{"compound": "VWNi6", "space_group": "Pmm2", "method": "DFT (r2SCAN)", "plasma frequency [eV]": 2.99, "rms Fermi velocity [×10⁵ m/s]": 2.41, "resistivity times mean free path [×10⁻¹⁶ Ω m²]": 14.7, "lowest plasma frequency [eV]": 2.08, "highest plasma frequency [eV]": 3.91, "resistivity times mean free path along best axis [×10⁻¹⁶ Ω m²]": 9.03}
{"compound": "YPdZn2", "space_group": "Cmcm", "method": "DFT (r2SCAN)", "plasma frequency [eV]": 4.57, "rms Fermi velocity [×10⁵ m/s]": 5.12, "resistivity times mean free path [×10⁻¹⁶ Ω m²]": 13.0, "lowest plasma frequency [eV]": 3.52, "highest plasma frequency [eV]": 5.08, "resistivity times mean free path along best axis [×10⁻¹⁶ Ω m²]": 11.3}
{"compound": "Ca1 Sb1 Sc1", "space_group": "I4/mmm, #139", "method": "r²SCAN+rVV10", "plasma frequency [eV]": 2.41, "rms Fermi velocity [×10⁵ m/s]": 3.57, "resistivity times mean free path [×10⁻¹⁶ Ω m²]": 32.9, "lowest plasma frequency [eV]": 1.18, "highest plasma frequency [eV]": 2.83, "resistivity times mean free path along best axis [×10⁻¹⁶ Ω m²]": 24.6}
{"compound": "AgPt2S4", "space_group": "Fd-3m", "method": "DFT (r2SCAN)", "plasma frequency [eV]": 3.10, "rms Fermi velocity [×10⁵ m/s]": 3.27, "resistivity times mean free path [×10⁻¹⁶ Ω m²]": 17.9}
{"compound": "Ge6 Ni1 Y2", "space_group": "Cmmm, #65", "method": "DFT (r2SCAN)", "plasma frequency [eV]": 4.76, "rms Fermi velocity [×10⁵ m/s]": 7.29, "resistivity times mean free path [×10⁻¹⁶ Ω m²]": 17.5, "lowest plasma frequency [eV]": 2.22, "highest plasma frequency [eV]": 5.95, "resistivity times mean free path along best axis [×10⁻¹⁶ Ω m²]": 11.5}
{"compound": "ordered Ba0.5Ca0.5Ge", "space_group": "Pnma, #62", "method": "DFT (r2SCAN)", "plasma frequency [eV]": 1.31, "rms Fermi velocity [×10⁵ m/s]": 2.82, "resistivity times mean free path [×10⁻¹⁶ Ω m²]": 87.0, "lowest plasma frequency [eV]": 0.97, "highest plasma frequency [eV]": 1.71, "resistivity times mean free path along best axis [×10⁻¹⁶ Ω m²]": 56.2}
{"compound": "Au3 Pd4 Y1", "space_group": "Pmma, #51", "method": "DFT (r2SCAN)", "plasma frequency [eV]": 4.36, "rms Fermi velocity [×10⁵ m/s]": 6.51, "resistivity times mean free path [×10⁻¹⁶ Ω m²]": 17.8, "lowest plasma frequency [eV]": 3.11, "highest plasma frequency [eV]": 5.08, "resistivity times mean free path along best axis [×10⁻¹⁶ Ω m²]": 13.4}
{"compound": "Na1 O8 Pd6 Y1", "space_group": "Pm-3, #200", "method": "DFT (r2SCAN)", "plasma frequency [eV]": 1.04, "rms Fermi velocity [×10⁵ m/s]": 1.81, "resistivity times mean free path [×10⁻¹⁶ Ω m²]": 91.3}
{"compound": "Ge1 La2 P3 Rh4", "space_group": "P-4m2, #115", "method": "DFT (r2SCAN)", "plasma frequency [eV]": 3.63, "rms Fermi velocity [×10⁵ m/s]": 3.96, "resistivity times mean free path [×10⁻¹⁶ Ω m²]": 15.6, "lowest plasma frequency [eV]": 1.94, "highest plasma frequency [eV]": 4.23, "resistivity times mean free path along best axis [×10⁻¹⁶ Ω m²]": 11.6}
{"compound": "Ti5Si2As2", "space_group": "Cmce", "method": "DFT (r2SCAN)", "plasma frequency [eV]": 1.84, "rms Fermi velocity [×10⁵ m/s]": 2.43, "resistivity times mean free path [×10⁻¹⁶ Ω m²]": 37.9, "lowest plasma frequency [eV]": 1.53, "highest plasma frequency [eV]": 2.02, "resistivity times mean free path along best axis [×10⁻¹⁶ Ω m²]": 33.0}
{"compound": "S6 Sr1 Y5", "space_group": "C2/m, #12", "method": "DFT (r2SCAN)", "plasma frequency [eV]": 4.82, "rms Fermi velocity [×10⁵ m/s]": 6.92, "resistivity times mean free path [×10⁻¹⁶ Ω m²]": 15.7, "lowest plasma frequency [eV]": 4.42, "highest plasma frequency [eV]": 5.24, "resistivity times mean free path along best axis [×10⁻¹⁶ Ω m²]": 13.6}
{"compound": "Ca4 Ga2 N1", "space_group": "I41/amd, #141", "method": "DFT (r2SCAN)", "plasma frequency [eV]": 2.46, "rms Fermi velocity [×10⁵ m/s]": 4.33, "resistivity times mean free path [×10⁻¹⁶ Ω m²]": 37.1, "lowest plasma frequency [eV]": 1.57, "highest plasma frequency [eV]": 2.80, "resistivity times mean free path along best axis [×10⁻¹⁶ Ω m²]": 28.1}
{"compound": "Mg4ZnSn3", "space_group": "P4/mmm", "method": "DFT (r2SCAN)", "plasma frequency [eV]": 8.52, "rms Fermi velocity [×10⁵ m/s]": 13.0, "resistivity times mean free path [×10⁻¹⁶ Ω m²]": 9.37, "lowest plasma frequency [eV]": 6.40, "highest plasma frequency [eV]": 9.40, "resistivity times mean free path along best axis [×10⁻¹⁶ Ω m²]": 8.03}
{"compound": "Ir1 Mn1 Ti1 Zn1", "space_group": "F-43m, #216", "method": "DFT (r2SCAN)", "plasma frequency [eV]": 3.88, "rms Fermi velocity [×10⁵ m/s]": 3.74, "resistivity times mean free path [×10⁻¹⁶ Ω m²]": 13.8, "spin polarisation of current [%]": 66}
{"compound": "Pd1 Ru1 Y4", "space_group": "C2/c, #15", "method": "DFT (r2SCAN)", "plasma frequency [eV]": 2.06, "rms Fermi velocity [×10⁵ m/s]": 2.34, "resistivity times mean free path [×10⁻¹⁶ Ω m²]": 29.3, "lowest plasma frequency [eV]": 1.86, "highest plasma frequency [eV]": 2.16, "resistivity times mean free path along best axis [×10⁻¹⁶ Ω m²]": 27.1}
{"compound": "Ga2 La3 Sr1", "space_group": "Pmc21, #26", "method": "DFT (r2SCAN)", "plasma frequency [eV]": 1.24, "rms Fermi velocity [×10⁵ m/s]": 1.82, "resistivity times mean free path [×10⁻¹⁶ Ω m²]": 64.4, "lowest plasma frequency [eV]": 1.01, "highest plasma frequency [eV]": 1.59, "resistivity times mean free path along best axis [×10⁻¹⁶ Ω m²]": 43.1}